Computed values

- AlAs (No. 216), cleavage along the (111) plane, cut between atomic planes 2.46 Å apart, with Al outermost on one side and As on the other: r2SCAN+rVV10 on r2SCAN geometries (remark: not checked against measurements) maximum traction under rigid separation (estimated at the r2SCAN peak-traction opening) 19.1 GPa
- ZnSe (No. 216), cleavage along the (111) plane, cut between atomic planes 2.45 Å apart, with Zn outermost on one side and Se on the other: PBEsol on rescaled r2SCAN geometries (remark: not checked against measurements; may be of another magnetic state) maximum traction under rigid separation (estimated at the r2SCAN peak-traction opening) 13.5 GPa
- BN (No. 216), cleavage along the (100) plane, cut between atomic planes 0.90 Å apart, with B outermost on one side and N on the other: PBEsol on rescaled r2SCAN geometries (remark: not checked against measurements) maximum traction under rigid separation (estimated at the r2SCAN peak-traction opening) 178.7 GPa
- AlN (P63mc), cleavage on the (0001) plane, wurtzite structure, cut between atomic planes 1.90 Å apart, with Al outermost on one side and N on the other: PBEsol on rescaled r2SCAN geometries (remark: not checked against measurements) maximum traction under rigid separation (estimated at the r2SCAN peak-traction opening) 48.2 GPa
- InP (No. 216), cleavage along the (100) plane, cut between atomic planes 1.48 Å apart, with P outermost on one side and In on the other: DFT-r2SCAN (remark: not checked against measurements) ideal cleavage strength (rigid separation) 24.1 GPa, separation δ at maximum traction 0.84 Å